Relaxed structures from a DFT study of CH2CHCH adsorbed on Si-terminated NiSi2(111) precovered with 15.6 Si per nm²

They can include metastable forms and reference structures, such as a clean host or a free molecule. Learned potentials proposed many of the starting structures, and made any amorphous part.

A slab (C3H4Ni36Si90), relaxed in rev-vdW-DF2 with the first 54 atoms held:
133
Lattice="11.5344 0 0 -5.7672 9.9891 0 0 0 30" pbc="T T F"
Si 0 2.22 6
Si 3.845 2.22 6
Si 7.69 2.22 6
Si -1.922 5.55 6
Si 1.922 5.55 6
Si 5.767 5.55 6
Si -3.845 8.879 6
Si 0 8.879 6
Si 3.845 8.879 6
Ni 1.922 1.11 6.785
Ni 5.767 1.11 6.785
Ni 9.612 1.11 6.785
Ni 0 4.44 6.785
Ni 3.845 4.44 6.785
Ni 7.69 4.44 6.785
Ni -1.922 7.769 6.785
Ni 1.922 7.769 6.785
Ni 5.767 7.769 6.785
Si 0 0 7.57
Si 3.845 0 7.57
Si 7.69 0 7.57
Si -1.922 3.33 7.57
Si 1.922 3.33 7.57
Si 5.767 3.33 7.57
Si -3.845 6.659 7.57
Si 0 6.659 7.57
Si 3.845 6.659 7.57
Si 1.922 1.11 9.139
Si 5.767 1.11 9.139
Si 9.612 1.11 9.139
Si 0 4.44 9.139
Si 3.845 4.44 9.139
Si 7.69 4.44 9.139
Si -1.922 7.769 9.139
Si 1.922 7.769 9.139
Si 5.767 7.769 9.139
Ni 0 0 9.924
Ni 3.845 0 9.924
Ni 7.69 0 9.924
Ni -1.922 3.33 9.924
Ni 1.922 3.33 9.924
Ni 5.767 3.33 9.924
Ni -3.845 6.659 9.924
Ni 0 6.659 9.924
Ni 3.845 6.659 9.924
Si 0 2.22 10.709
Si 3.845 2.22 10.709
Si 7.69 2.22 10.709
Si -1.922 5.55 10.709
Si 1.922 5.55 10.709
Si 5.767 5.55 10.709
Si -3.845 8.879 10.709
Si 0 8.879 10.709
Si 3.845 8.879 10.709
Si -1.905 3.31 12.279
Si 1.948 3.314 12.275
Si 5.791 3.317 12.287
Si -3.826 6.649 12.273
Si 0.026 6.654 12.279
Si 3.884 6.656 12.259
Si -5.745 9.957 12.259
Si -1.9 9.975 12.287
Si 1.945 9.976 12.287
Ni 0.018 2.166 13.046
Ni 1.978 5.56 13.046
Ni 3.862 2.21 13.093
Ni 7.717 2.204 13.091
Ni -1.909 5.542 13.064
Ni 5.787 5.548 13.065
Ni -3.834 8.862 13.065
Ni 0.027 8.864 13.091
Ni 3.874 8.862 13.061
Si 0.042 4.416 13.705
Si 1.947 1.078 13.874
Si 5.789 1.097 13.89
Si 9.635 1.076 13.879
Si 3.885 4.434 13.874
Si 7.698 4.433 13.859
Si -1.913 7.765 13.858
Si 1.963 7.766 13.879
Si 5.788 7.757 13.891
Si 0.04 2.151 15.389
Si -1.896 5.534 15.406
Si 2.002 5.549 15.388
Si 5.798 5.539 15.425
Si -3.821 8.857 15.425
Si 3.89 8.853 15.417
Si 3.864 2.209 15.452
Si 7.737 2.201 15.456
Si 0.04 8.848 15.456
Ni 0.085 4.391 15.945
Ni 7.712 4.427 16.22
Ni -1.901 7.757 16.22
Ni 1.957 1.07 16.267
Ni 5.804 1.089 16.251
Ni 9.648 1.057 16.252
Ni 3.897 4.43 16.268
Ni 5.805 7.747 16.273
Ni 1.985 7.765 16.252
Si -1.78 3.357 16.784
Si 0.048 6.523 16.783
Si 1.897 3.344 16.878
Si 5.811 3.307 16.999
Si -3.8 6.633 16.993
Si 3.874 6.643 17.025
Si -5.738 9.972 17.026
Si -1.881 9.963 16.999
Si 1.953 9.972 17.013
Si 9.594 1.023 18.704
Si 1.889 1.107 18.662
Si 5.746 1.122 18.679
Si 3.829 4.469 18.662
Si 7.581 4.493 18.662
Si -2.023 7.836 18.662
Si 1.988 7.828 18.704
Si 5.74 7.784 18.68
Si -1.909 3.368 19.112
Si -0.027 6.628 19.112
Si 3.806 0.022 19.638
Si 1.966 3.303 19.609
Si 5.727 3.353 19.637
Si 7.667 0.013 19.701
Si 3.864 6.665 19.678
Si 7.64 6.688 19.65
Si 5.771 9.967 19.678
Si -0.052 4.47 20.038
C 2.258 3.132 21.469
H 3.141 2.616 21.862
C 0.106 4.384 21.948
C 1.366 3.652 22.334
H -0.775 3.881 22.383
H 0.106 5.4 22.38
H 1.541 3.549 23.415

A slab (C3H4Ni36Si90), relaxed in rev-vdW-DF2 with the first 54 atoms held:
133
Lattice="11.5344 0 0 -5.7672 9.9891 0 0 0 30" pbc="T T F"
Si 0 2.22 6
Si 3.845 2.22 6
Si 7.69 2.22 6
Si -1.922 5.55 6
Si 1.922 5.55 6
Si 5.767 5.55 6
Si -3.845 8.879 6
Si 0 8.879 6
Si 3.845 8.879 6
Ni 1.922 1.11 6.785
Ni 5.767 1.11 6.785
Ni 9.612 1.11 6.785
Ni 0 4.44 6.785
Ni 3.845 4.44 6.785
Ni 7.69 4.44 6.785
Ni -1.922 7.769 6.785
Ni 1.922 7.769 6.785
Ni 5.767 7.769 6.785
Si 0 0 7.57
Si 3.845 0 7.57
Si 7.69 0 7.57
Si -1.922 3.33 7.57
Si 1.922 3.33 7.57
Si 5.767 3.33 7.57
Si -3.845 6.659 7.57
Si 0 6.659 7.57
Si 3.845 6.659 7.57
Si 1.922 1.11 9.139
Si 5.767 1.11 9.139
Si 9.612 1.11 9.139
Si 0 4.44 9.139
Si 3.845 4.44 9.139
Si 7.69 4.44 9.139
Si -1.922 7.769 9.139
Si 1.922 7.769 9.139
Si 5.767 7.769 9.139
Ni 0 0 9.924
Ni 3.845 0 9.924
Ni 7.69 0 9.924
Ni -1.922 3.33 9.924
Ni 1.922 3.33 9.924
Ni 5.767 3.33 9.924
Ni -3.845 6.659 9.924
Ni 0 6.659 9.924
Ni 3.845 6.659 9.924
Si 0 2.22 10.709
Si 3.845 2.22 10.709
Si 7.69 2.22 10.709
Si -1.922 5.55 10.709
Si 1.922 5.55 10.709
Si 5.767 5.55 10.709
Si -3.845 8.879 10.709
Si 0 8.879 10.709
Si 3.845 8.879 10.709
Si -1.889 3.321 12.266
Si 1.938 3.321 12.267
Si 5.793 3.319 12.286
Si 0.024 6.634 12.266
Si 3.88 6.642 12.279
Si 7.688 6.66 12.283
Si -5.735 9.967 12.279
Si -1.901 9.972 12.286
Si 1.964 9.965 12.287
Ni 0.027 2.194 13.05
Ni -1.922 5.549 13.004
Ni 1.958 5.538 13.05
Ni 3.836 2.224 13.065
Ni 7.753 2.218 13.068
Ni 5.785 5.521 13.113
Ni 0.033 8.825 13.068
Ni -3.812 8.877 13.113
Ni 3.882 8.858 13.089
Si 5.791 1.096 13.676
Si 0.008 4.435 13.74
Si 1.933 1.108 13.902
Si 9.666 1.083 13.878
Si 3.851 4.431 13.903
Si 7.732 4.437 13.865
Si -1.899 7.733 13.865
Si 1.972 7.736 13.878
Si 5.8 7.75 13.906
Si 0.052 2.219 15.41
Si 3.856 2.213 15.422
Si 7.799 2.212 15.428
Si -1.924 5.55 15.351
Si 1.949 5.503 15.41
Si 0.061 8.787 15.428
Si 5.788 5.5 15.482
Si -3.792 8.885 15.482
Si 3.893 8.851 15.462
Ni 5.832 1.072 15.9
Ni -0.039 4.461 15.98
Ni 9.697 1.076 16.247
Ni 7.744 4.434 16.243
Ni -1.891 7.724 16.243
Ni 1.993 7.712 16.247
Ni 1.949 1.151 16.325
Ni 3.822 4.395 16.326
Ni 5.819 7.739 16.277
Si 3.993 0.029 16.776
Si 7.65 0.022 16.834
Si 5.816 3.186 16.776
Si -1.809 3.326 16.957
Si 1.778 3.412 17.018
Si -3.783 6.623 17.018
Si 0.059 6.561 16.957
Si 3.908 6.624 17.018
Si -5.705 9.951 17.017
Si 2.084 0.97 18.704
Si 9.873 0.992 18.694
Si 4.046 4.366 18.705
Si 8.072 4.385 18.699
Si -1.685 7.462 18.699
Si 2.154 7.599 18.694
Si 5.999 7.633 18.703
Si 6.074 3.197 19.091
Si -1.657 9.786 19.091
Si 0.697 4.035 19.173
Si 2.037 9.921 19.191
Si -1.513 3.203 19.507
Si 0.312 6.365 19.508
Si 4.08 6.546 19.688
Si -5.554 9.838 19.688
Si -3.602 6.517 19.756
Si 5.86 1.054 20.038
Si 2.628 2.919 19.972
C 3.202 2.575 21.736
C 5.5 1.26 21.899
H 5.503 0.255 22.362
H 6.363 1.777 22.361
C 4.243 1.97 22.352
H 2.465 2.987 22.44
H 4.191 1.984 23.451

A slab (Ni36Si90), relaxed in rev-vdW-DF2 with the first 54 atoms held:
126
Lattice="11.5344 0 0 -5.7672 9.9891 0 0 0 30" pbc="T T F"
Si 0 2.22 6
Si 3.845 2.22 6
Si 7.69 2.22 6
Si -1.922 5.55 6
Si 1.922 5.55 6
Si 5.767 5.55 6
Si -3.845 8.879 6
Si 0 8.879 6
Si 3.845 8.879 6
Ni 1.922 1.11 6.785
Ni 5.767 1.11 6.785
Ni 9.612 1.11 6.785
Ni 0 4.44 6.785
Ni 3.845 4.44 6.785
Ni 7.69 4.44 6.785
Ni -1.922 7.769 6.785
Ni 1.922 7.769 6.785
Ni 5.767 7.769 6.785
Si 0 0 7.57
Si 3.845 0 7.57
Si 7.69 0 7.57
Si -1.922 3.33 7.57
Si 1.922 3.33 7.57
Si 5.767 3.33 7.57
Si -3.845 6.659 7.57
Si 0 6.659 7.57
Si 3.845 6.659 7.57
Si 1.922 1.11 9.139
Si 5.767 1.11 9.139
Si 9.612 1.11 9.139
Si 0 4.44 9.139
Si 3.845 4.44 9.139
Si 7.69 4.44 9.139
Si -1.922 7.769 9.139
Si 1.922 7.769 9.139
Si 5.767 7.769 9.139
Ni 0 0 9.924
Ni 3.845 0 9.924
Ni 7.69 0 9.924
Ni -1.922 3.33 9.924
Ni 1.922 3.33 9.924
Ni 5.767 3.33 9.924
Ni -3.845 6.659 9.924
Ni 0 6.659 9.924
Ni 3.845 6.659 9.924
Si 0 2.22 10.709
Si 3.845 2.22 10.709
Si 7.69 2.22 10.709
Si -1.922 5.55 10.709
Si 1.922 5.55 10.709
Si 5.767 5.55 10.709
Si -3.845 8.879 10.709
Si 0 8.879 10.709
Si 3.845 8.879 10.709
Si -1.909 3.309 12.275
Si 1.957 3.31 12.277
Si 5.793 3.314 12.289
Si -3.835 6.654 12.263
Si 0.025 6.658 12.275
Si 3.888 6.654 12.264
Si -5.741 9.954 12.264
Si -1.896 9.975 12.289
Si 1.949 9.973 12.289
Ni 0.022 2.166 13.046
Ni -1.928 5.553 13.042
Ni 1.98 5.557 13.046
Ni 3.866 2.208 13.096
Ni 7.719 2.203 13.094
Ni 5.793 5.545 13.066
Ni -3.828 8.859 13.066
Ni 0.029 8.862 13.094
Ni 3.883 8.857 13.067
Si 0.023 4.426 13.642
Si 1.951 1.073 13.869
Si 5.794 1.095 13.893
Si 9.636 1.071 13.876
Si 3.891 4.433 13.869
Si 7.7 4.43 13.865
Si -1.909 7.765 13.865
Si 1.968 7.768 13.876
Si 5.798 7.752 13.9
Si 0.043 2.147 15.388
Si -1.913 5.544 15.382
Si 2.007 5.549 15.388
Si 5.814 5.535 15.429
Si -3.809 8.846 15.429
Si 3.904 8.845 15.431
Si 3.882 2.198 15.46
Si 7.745 2.195 15.459
Si 0.049 8.844 15.459
Ni 0.051 4.41 15.858
Ni 1.967 1.063 16.243
Ni 3.908 4.425 16.243
Ni 7.723 4.418 16.237
Ni -1.887 7.751 16.237
Ni 5.814 1.083 16.252
Ni 9.66 1.06 16.253
Ni 5.82 7.739 16.285
Ni 1.99 7.753 16.253
Si -1.766 3.363 16.772
Si 1.867 3.362 16.772
Si 0.05 6.507 16.772
Si 5.814 3.304 17.006
Si -3.78 6.622 17.026
Si 3.885 6.625 17.033
Si -5.718 9.972 17.033
Si -1.877 9.961 17.006
Si 1.968 9.963 17.018
Si 1.948 1.064 18.694
Si 5.8 1.091 18.679
Si 9.65 1.057 18.703
Si 3.897 4.44 18.694
Si 7.697 4.44 18.689
Si 5.803 7.748 18.69
Si -1.919 7.763 18.689
Si 1.987 7.763 18.703
Si -1.704 3.414 19.114
Si 1.764 3.421 19.115
Si 0.036 6.428 19.114
Si 5.802 3.318 19.632
Si -3.826 6.649 19.649
Si -1.895 9.965 19.633
Si 3.907 6.65 19.661
Si -5.728 9.94 19.661
Si 1.963 9.966 19.66
Si 0.027 4.424 20.453
